DFT results

hybrid DFT (HSE06) predicts that interstitial Si in GaAlSb2 (P-4m2) (an ordered alloy) has a nearest-neighbour Si–Ga distance, charge state 0 of 2.34 angstrom and a nearest-neighbour Si–Ga distance, charge state -1 of 2.36 angstrom.